Q: What does DFT-PBEsol give for Ba3SnO4 (Pmm2)?
A: The K<sub>0</sub> is 69 GPa.

Task: estimate the LDA (VWN) result for ZrPt<sub>3</sub> (I4/mmm, No. 139).
Answer: mean density of states in a window of roughly ±0.2 eV centred on E<sub>F</sub> 0.448 states/eV per atom and average Fermi velocity 4.140 10⁵ m/s